Computed values

formula & space group & case & functional & remark & result \\
\hline
ilmenite-type MgGeO$_3$ & R$\bar{3}$ & (10$\bar{1}$0)-plane biaxial strain: -1.5% & MACE-MPA-0+D3(BJ) (machine-learned potential) & - & strain-induced change in total energy 4.821 meV per atom; half-trace of the in-plane stress tensor (compression negative) -5.333 GPa \\
ZrSnPtS$_6$ & P3m1 & [1$\bar{1}$00]–[0001] shear strain: +0.75% & PET-OMAD-S+D3(BJ) (machine-learned potential) & doubtful: it relaxed to a cell whose proportions differ from the given one's by over 8% & strain-induced change in total energy 0.077 meV per atom; τ 0.174 GPa \\
Cs$_4$AuCuAs$_2$ & C2/m & +1.5% [100] uniaxial strain & DFT (PBEsol) & - & strain-induced change in total energy 0.420 meV per atom; uniaxial normal stress (compression negative) 0.266 GPa \\
MgTa2O6 & P42/mnm & -3% biaxial strain in the (001) plane & DFT (PBEsol) & - & strain-induced change in total energy 22.56 meV per atom; half-trace of the in-plane stress tensor (compression negative) -10.87 GPa \\
lonsdaleite Si & - & -0.5% [0001] uniaxial strain & DFT-LDA & - & strain-induced change in total energy 0.316 meV per atom; uniaxial normal stress (compression negative) -1.038 GPa \\
tetradymite-type Bi2Te2Se & R-3m & -1.5% uniaxial strain along [1-100] & r2SCAN+D3(BJ)-ATM & - & strain-induced change in total energy 1.394 meV per atom; uniaxial normal stress (compression negative) -0.878 GPa \\
Ga$_4$BAs$_5$ & R3m & -0.5% [11$\bar{2}$0] uniaxial strain & DFT (PBEsol) & - & strain-induced change in total energy 0.173 meV per atom; uniaxial normal stress (compression negative) -0.556 GPa \\
10H-SiC & P3m1 & +1% [0001] uniaxial strain & DFT-LDA & - & strain-induced change in total energy 1.717 meV per atom; uniaxial normal stress (compression negative) 5.408 GPa \\
Fr$_2$WOCl$_5$ & I4mm & (001)-plane biaxial strain: +2% & HSE12 & - & strain-induced change in total energy 1.185 meV per atom; half-trace of the in-plane stress tensor (compression negative) 0.230 GPa \\
Na$_2$AgCl$_3$ & Immm & (001)-plane biaxial strain: -1% & PET-OMat-S+D3(BJ) (machine-learned potential) & - & strain-induced change in total energy 0.721 meV per atom; half-trace of the in-plane stress tensor (compression negative) -0.541 GPa \\
GaIn$_3$As$_4$ & P$\bar{3}$m1 & [1$\bar{1}$00]–[0001] shear strain: +4.5% & CHGNet 0.3.0 (machine-learned potential) & - & strain-induced change in total energy -5.800 meV per atom; τ -0.415 GPa \\
Ge$_3$SeTe$_2$ & P3m1 & (0001)-plane biaxial strain: +2.4% & r2SCAN meta-GGA & - & strain-induced change in total energy 8.617 meV per atom; half-trace of the in-plane stress tensor (compression negative) 2.140 GPa \\